hexagonal Sc₃Sn (space group P6₃/mmc, #194) / DFT (PBEsol) / density of states N(E) averaged over approximately E_F ± 0.2 eV: 1.795 states/eV per atom